With GFN1-xTB (tight binding), we obtain for SnSi4C5 in I-4m2 (-3% biaxial strain in the (100) plane) a hole eff. mass (directional harmonic avg.) of 0.827 mₑ, an E(ε) − E(0) of 30.26 meV per atom and an average in-plane stress (tensile positive) of -14.35 GPa.

Calculations on InGa5N6 in Cm (+3% uniaxial strain along [001]) with DFT (LDA) yield a hole eff. mass (directional harmonic avg.) of 0.417 mₑ, an E(ε) − E(0) of 10.46 meV per atom and a stress along the uniaxial loading direction (positive for tension) of 9.510 GPa.

With DFT (PBEsol), we obtain for KBaHfNbO₆ in F4̄3m, cubic (remark: doubtful) a hole eff. mass (directional harmonic avg.) of 1.371 mₑ.

With DFT (PBE), we obtain for TiSi₃C₄ in P3m1, trigonal a hole eff. mass (directional harmonic avg.) of 0.815 mₑ.

With DFT (r2SCAN), we obtain for In2TeO in Ima2 a hole eff. mass (directional harmonic avg.) of 0.305 mₑ.

Calculations on InGa2AlS6 in R3 with DFT (PBE) yield a hole eff. mass (directional harmonic avg.) of 0.635 mₑ.

Calculations on GaAl₂Sb₃ in Imm2, orthorhombic (under uniaxial strain of +2% in the [010] direction, other dimensions fixed) with DFT (PBE) yield a hole eff. mass (directional harmonic avg.) of 0.094 mₑ, an E(ε) − E(0) of 3.249 meV per atom and a stress along the uniaxial loading direction (positive for tension) of 1.733 GPa.

Calculations on Sr2HfTiO6 in Amm2 (-1% biaxial strain in the (001) plane) with DFT (PBEsol) (remark: doubtful) yield a hole eff. mass (directional harmonic avg.) of 1.311 mₑ.

Calculations on CSi₂O₆ in C2, monoclinic with DFT (PBE) yield a hole eff. mass (directional harmonic avg.) of 2.738 mₑ, a polycrystalline shear modulus in the Voigt-Reuss-Hill approximation of 65.34 GPa, a Young's modulus (Voigt–Reuss–Hill average) of 154.6 GPa, a VRH Poisson's ratio of 0.183 and a v_L (polycrystal) of 7.711 km s⁻¹.

With DFT (PBE), we obtain for CaCdZn6S8 in P-42m a hole eff. mass (directional harmonic avg.) of 0.508 mₑ.

Calculations on Ca₄SnPbO₈ in P2/m, monoclinic with mBJ (remark: doubtful) yield a hole eff. mass (directional harmonic avg.) of 3.008 mₑ.

Calculations on half-Heusler HfNiSi with DFT (PBEsol) yield a hole eff. mass (directional harmonic avg.) of 0.710 mₑ, a polycrystalline shear modulus in the Voigt-Reuss-Hill approximation of 94.09 GPa, a Young's modulus (Voigt–Reuss–Hill average) of 237.8 GPa, an elastic stiffness coefficient c44 of 93.66 GPa and a transverse wave speed c_T in a polycrystalline solid of 3.173 km s⁻¹.

With DFT (r2SCAN), we obtain for ordered ScTa₀.₅Nb₀.₅O₄ in C2, monoclinic (remark: doubtful) a hole eff. mass (directional harmonic avg.) of 2.307 mₑ.

Calculations on HfWO₅ in Pm, monoclinic with DFT (PBEsol) yield a hole eff. mass (directional harmonic avg.) of 2.154 mₑ.

With optB88-vdW, we obtain for ordered K₁.₅Na₀.₅WO₃ in P3̄, trigonal a hole eff. mass (directional harmonic avg.) of 2.959 mₑ.

Calculations on alpha-GaPO₄ ((0001) plane strained biaxially by +2.4%) with PBE+D3(BJ) (remark: doubtful) yield a hole eff. mass (directional harmonic avg.) of 5.244 mₑ.

With DFT (LDA), we obtain for Sc2InAlO6 in R3 (+1% biaxial strain in the (0001) plane) a hole eff. mass (directional harmonic avg.) of 1.719 mₑ.

Calculations on Y2TaNbO8 in P2 with DFT (PBEsol) yield a hole eff. mass (directional harmonic avg.) of 1.762 mₑ.

Calculations on Ba₂TiSnO₆ in P4/mmm, tetragonal (P = 16 GPa) with LAK (remark: doubtful) yield a hole eff. mass (directional harmonic avg.) of 1.129 mₑ.

With DFT (PBEsol), we obtain for SnZrTi₂O₈ in P4̄m2, tetragonal (remark: doubtful) a hole eff. mass (directional harmonic avg.) of 2.089 mₑ.

Calculations on In2Si2O7 in C2/m with DFT (PBEsol) (remark: doubtful) yield a hole eff. mass (directional harmonic avg.) of 2.089 mₑ.

Calculations on wolframite-type GaTaO₄ with LAK (remark: doubtful) yield a hole eff. mass (directional harmonic avg.) of 2.125 mₑ.

With optB88-vdW, we obtain for a nanosheet of SnSe₂ (isotropic in-plane strain of +6%) (remark: doubtful) a hole eff. mass (directional harmonic avg.) of 1.788 mₑ.

With LDA (VWN), we obtain for LuSH in P4/nmm, tetragonal (remark: doubtful: the gap is so narrow that the bands may be inverted) a hole eff. mass (directional harmonic avg.) of 0.666 mₑ.

Calculations on Al₃AsSb₂ in P4̄m2, tetragonal with DFT (PBE) yield a hole eff. mass (directional harmonic avg.) of 0.172 mₑ, a polycrystalline shear modulus in the Voigt-Reuss-Hill approximation of 31.69 GPa, a Young's modulus (Voigt–Reuss–Hill average) of 79.58 GPa, an elastic stiffness coefficient c11 of 102.5 GPa and an elastic stiffness coefficient c12 of 21.29 GPa.

Calculations on TiSiO₄ in P3̄m1, trigonal with DFT (PBE) yield a hole eff. mass (directional harmonic avg.) of 1.165 mₑ.

Calculations on ordered Sn₀.₅Si₀.₅O₂ in P2, monoclinic (-1% uniaxial strain parallel to [010]) with PBEsol+D3 yield a hole eff. mass (directional harmonic avg.) of 4.667 mₑ.

Calculations on Cd3S2Se in Cm with DFT (r2SCAN) yield a hole eff. mass (directional harmonic avg.) of 0.369 mₑ.

Calculations on MgZnHf2O6 in Pmc21 with DFT (LDA) yield a hole eff. mass (directional harmonic avg.) of 1.028 mₑ.

With DFT (r2SCAN), we obtain for Sc₅AlN₆ in P31m, trigonal (with the lattice vectors of Ga₅AlN₆) a hole eff. mass (directional harmonic avg.) of 1.951 mₑ.

With DFT (PBEsol), we obtain for a nanosheet of ordered W₀.₅Mo₀.₅S₂ (uniaxial Δa/a_0 = +1.5%, with a the shortest lattice vector) (remark: doubtful) a hole eff. mass (directional harmonic avg.) of 0.482 mₑ.

Calculations on InNbO₄ in P4̄m2, tetragonal (P = 6 GPa) with DFT (PBE) yield a hole eff. mass (directional harmonic avg.) of 1.488 mₑ.